Formula  Symmetry  System  Method  Result
WNa6K6O6  #148  -  r2SCAN meta-GGA  bulk modulus 10 GPa
Ti2MnO5(0 2 3) surface  #63  -  r²SCAN+U  ionization potential 5.6 eV
SnHfO4  #10  temperature: 300  Boltzmann equation in PET-MAD, on a structure that the potential relaxed and DFT didn't  share of the lattice thermal conductivity that is tunnelling between modes at 300 K by the Boltzmann equation in a learned potential 2.43 %; share of the heat-carrying phonons' scattering that is by four-phonon collisions at 300 K by the Boltzmann equation in a learned potential 4.1 %; free path beyond which half of the heat is carried at 300 K by the Boltzmann equation in a learned potential 57.9 nm; lattice thermal conductivity along a at 300 K by the Boltzmann equation in a learned potential 15.91 W/(m K); lattice thermal conductivity along b at 300 K by the Boltzmann equation in a learned potential 25.03 W/(m K); lattice thermal conductivity along c at 300 K by the Boltzmann equation in a learned potential 18.16 W/(m K)
In2Cu2Pd5(1 0 0) surface  #136  -  r2SCAN meta-GGA  work function 4.3 eV
Ta3N4  #119  -  r²SCAN+rVV10  volume 11 Å³ per atom
Mo2NbTa3C2N4  #38  -  r2SCAN meta-GGA  shear modulus 244 GPa; Young's modulus 596 GPa
MgTeS3(11-20) surface  #173  -  r²SCAN+rVV10  surface energy 0.5 J/m²
Th6Rb12Se19  #8  -  HSE06 hybrid DFT  calculated least direct gap 2.97 eV; calculated band gap with spin-orbit coupling 2.93 eV